Simulation summary

[r²SCAN] Al2Mn (space group C2/c, #15): spin rotation per unit length along the spiral propagation direction = 450 ° per nm, spin-spiral period length 2π/q = 8 Å, deviation from collinearity of the nearest mutually rotated spins in the spin spiral = 65 °
[r²SCAN] FeIr3 (space group I4/mmm, #139): spin rotation per unit length along the spiral propagation direction = 360 ° per nm, spin-spiral period length 2π/q = 10 Å
[r²SCAN+U] CuMgO2 (space group C2/m, #12) (remark: with a gain too small to trust): spin rotation per unit length along the spiral propagation direction = 307 ° per nm, spin-spiral period length 2π/q = 12 Å, deviation from collinearity of the nearest mutually rotated spins in the spin spiral = 82 °
[r²SCAN] Mg4O9Ru2 (space group P-3c1, #165) (remark: with a gain too small to trust): spin rotation per unit length along the spiral propagation direction = 471 ° per nm, spin-spiral period length 2π/q = 8 Å
[r²SCAN] As2O6Pt (space group P-31m, #162) (remark: with a gain too small to trust): spin rotation per unit length along the spiral propagation direction = 510 ° per nm, spin-spiral period length 2π/q = 7 Å, deviation from collinearity of the nearest mutually rotated spins in the spin spiral = 61 °